Simulation summary

## fluorinated wurtzite ZnO(10-10) with 11.9 F per nm², surface F atom (bonded to Zr of the adsorbate; 0.1 Å below the adsorbate-free surface's top heavy atom; one of 2 alike) beside reacted ZrCl4 (split into Cl3F2Zr (with F2 from the slab, on O and Zn) and Cl (on Zn)), coverage 0.75 per nm²
HSE06 ΔSCF on r2SCAN+rVV10 geometries results
remark: its lab check passed, but had no case like this; the surface is metastable, as it has a lower form; other products may be lower
F 1s binding energy (referenced to the vacuum level of the adsorbate-free surface, calibrated to one measured line): 691.32 eV

## the gas-phase insertion RuCl4 + SiCl2 → Ru(SiCl3)Cl3
PW6B95-D3(BJ)//ωB97X-D3(BJ) results
remark: the same calculation in ωB97M-V missed its lab check on transition metals' reaction enthalpies; a ground state's spin is unsure
molar reaction enthalpy ΔrH at T = 298 K: -274.4 kJ/mol

## amorphous InGaZnO_x (In/Ga/Zn molar ratio 4/2/3), Zn atom (neighbours O at 1.90, 2.07 and 2.08 Å; H at 1.57 Å; nearest metal In at 3.07 Å; 1.57 Å from the defect) at an O vacancy holding one H (charge -1; as H on metal; the missing O was bonded to 3 In and 1 Zn; nearest metals In at 2.0 Å, In at 2.0 Å, Zn at 2.3 Å, In at 2.7 Å and Zn at 3.2 Å)
r2SCAN meta-GGA results
remark: not checked against measurements; a learned potential made the glass; it may ionize in a larger cell; metals trap two of the electrons, and in HSE06 such forms are almost never as stable as charge +1; without the cell's charged background, about 0.2 eV higher per unit of positive charge; with the core hole its sign may differ
initial-state Zn 1s binding energy relative to the average for zinc in the defect-free film: 0.37 eV
defect-induced initial-state shift in the Zn 1s binding energy of the same atom: 0.48 eV

## bare Pd(111), surface Pd atom (bonded to 9 Pd, and to C of the adsorbate; 0.2 Å above the adsorbate-free surface's top heavy atom) beside intact adsorbed Mo(CO)6, coverage 0.95 per nm²
RPBE ΔSCF on r2SCAN+rVV10 geometries results
remark: its lab check passed, but had no case like this; at best metastable, as a reacted form is lower
Pd 3d5/2 core-level binding energy (CLBE, Fermi-level reference, aligned to one measured peak): 335.44 eV
Pd 3d5/2 CLS relative to the substrate component: 0.35 eV

## nitrogen on the oxygen site near the interface of a-SiO2 on a-InGaZnO4, 2.5 Å into the amorphous InGaZnO4 from interface 1, at a site bonded to 1 Ga + 1 In + 1 Zn
HSE06 hybrid DFT results
remark: one site in one model; a metastable level; a nearby site is lower; a lower state of another sort isn't counted; includes a wider rearrangement of the stack; not converged with the cell's size; this method missed its lab check; includes rebonding
vertical defect level above the valence band edge of amorphous InGaZnO4, charge state +2 to +3: -0.02 eV
relaxation energy after the vertical transition from charge +2 to +3: 1.33 eV
total mass-weighted displacement, +3/+2: 23.9 amu^½ Å

## pristine (0001) facet of β-phase Si3N4, C atom (in C8H12Pt; bonded to H and 2 C, and to Si of the surface) of reacted Pt(MeCp)Me3 (split into C9H15Pt (on N and Si) and H (on N)), coverage 0.67 per nm²
r2SCAN ΔSCF on r2SCAN+rVV10 geometries results
remark: not checked against measurements; the surface is metastable, as it has a lower form; other products may be lower
core-level C 1s binding-energy shift (relative to C bonded to H, 2 C and Pt in gaseous Pt(MeCp)Me3, a mean over 2 such atoms): -0.40 eV
initial-state part of the C 1s shift (relative to C bonded to H, 2 C and Pt in gaseous Pt(MeCp)Me3, a mean over 2 such atoms): 0.51 eV
final-state (screening) part of the C 1s shift (relative to C bonded to H, 2 C and Pt in gaseous Pt(MeCp)Me3, a mean over 2 such atoms): -0.91 eV

## 3-atom Mn nanocluster on the (0001) face of 4H-SiC, with one hydrogen atom bound to each outermost silicon atom, lowest form found, including any reaction with the surface
r2SCAN+rVV10 results
remark: this method missed its lab check; it reacts with the surface, and a lower structure may well be missing
Eb/n relative to isolated adatoms (positive = attractive): 0.82 eV
average binding energy per atom of the supported cluster, free-atom reference (positive = bound): 1.72 eV

## the aqueous cleavage of the Si-Si bond of SiH2F-SiH3 (a cluster model of silicon) by HF2⁻ with NH4⁺, 3 further explicit waters, etchant at 1 mol/L, its parts already together, associative path
PBE0-D3(BJ)/SMD//B3LYP-D4 results
remark: this method missed its lab check
ΔGRC relative to isolated reactants (T = 25 °C): 20.9 kJ/mol
Gibbs activation energy ΔG‡ of TS1 measured from the separate reactants (2 H transfers with formation of the Si-F bond, 25 °C): 30.5 kJ/mol
ΔG of the first intermediate (adduct) vs. separated reactants at 25 °C: 13.4 kJ/mol
ΔG‡ of TS2 (Si–Si scission, 25 °C) measured from the separated reactants: 75.6 kJ/mol
ΔG(separated reactants → Int2) at 25 °C, with the bond cleaved and a new substituent on the central atom: 74.2 kJ/mol
relative Gibbs energy of transition state 3 (Si-O formation and 3 H transfers, separated reactants = 0, 25 °C): 73.1 kJ/mol